Computed values

Q: What does HSE03+SOC give for MgPt₆Si (P4/mmm)?
A: The average DOS within approximately ±0.2 eV of the Fermi level is 0.507 states/eV per atom.

Q: What does DFT-r2SCAN give for RbCaH2F (P4/mmm)?
A: The lowest optical phonon frequency at Γ (imaginary shown as negative) is 71.97 cm⁻¹.

Task: estimate the DFT-PBEsol result for Y₂Pt₂Ni (Immm).
Answer: lowest optical phonon frequency at Γ (imaginary shown as negative) 58.66 cm⁻¹, electron-phonon coupling constant λ 0.938 and electron mean free path (EMFP) at 300 K 1.890 nm

Task: estimate the DFT-HSE06 result for LuO₂ (P-1) (constrained to the LaO₂ lattice) (remark: doubtful: a control may not isolate what it is meant to, or may not be quite as described).
Answer: average DOS within approximately ±0.2 eV of the Fermi level 0.156 states/eV per atom

Q: What does DFT-r2SCAN give for ordered Sn₀.₅Si₀.₁₂₅Ge₀.₃₇₅ (Pmm2)?
A: The lattice parameter along the a axis is 4.291 Å, the unit-cell edge length b is 4.300 Å, the lattice parameter c is 12.28 Å, the mass density is 5.284 g/cc, the avg. NN distance r_NN is 2.608 Å and the smallest first-neighbour distance of tin is 2.645 Å.

Q: What does DFT-HSE06 give for CsKIn₂Cl₆ (R3)?
A: The computed band gap E_g is 2.79 eV.

Task: estimate the DFT-PBEsol result for CsMgSbBr₆ (P312).
Answer: heat of formation -1.34 eV per atom

Task: estimate the r²SCAN+rVV10 result for ordered PbSe₀.₅Te₀.₅ (P4/nmm) (under biaxial strain of +2.4% in the (001) plane, other dimensions fixed) (remark: doubtful).
Answer: total energy per atom referenced to zero strain 14.37 meV atom⁻¹

Task: estimate the DFT-PBEsol result for YZrC2 (P4/mmm).
Answer: average DOS within approximately ±0.2 eV of the Fermi level 0.421 states/eV per atom, mean carrier speed at the Fermi energy 6.288 10⁵ m/s, Hill shear modulus 115.5 GPa, modulus of elasticity (Hill average) 285.4 GPa, elastic modulus C11 323.6 GPa and elastic modulus C12 123.0 GPa

Q: What does MACE-MPA-0 (machine-learned potential) give for La₂MnCoSi₆ (Amm2) (-0.75% isotropic strain within the (001) plane)?
A: The cell volume per atom is 17.2 Å^3/atom.

Q: What does DFT-PBEsol give for ZnIn₂SnO₆ (R3) (+1.2% uniaxial deformation along [0001]) (remark: doubtful)?
A: The relative permittivity ε_r (electronic contribution, averaged over directions) is 5.014 and the static refractive index n(0) averaged over directions is 2.239.

Q: What does DFT-HSE06 give for Tl3VO4 (Imm2)?
A: The computed band gap E_g is 3.57 eV.

Q: What does DFT-PBEsol give for Y₂ZnGeN₄ (I-4) (constrained to the Sc₂ZnGeN₄ lattice)?
A: The lowest optical phonon frequency at Γ (imaginary shown as negative) is 98.54 cm⁻¹.

Q: What does DFT-PBEsol give for SrMg₅P₄ (P-3m1)?
A: The static dielectric constant is 17.8.

Task: estimate the LC-ωPBE result for CaS2 (Immm) (on the lattice of BaS2).
Answer: computed band gap E_g 6.95 eV

Task: estimate the DFT-r2SCAN result for Sr₂La₂O₂S₃ (C2/m) (remark: doubtful).
Answer: harmonic average of the effective mass of holes over crystal directions 1.236 m₀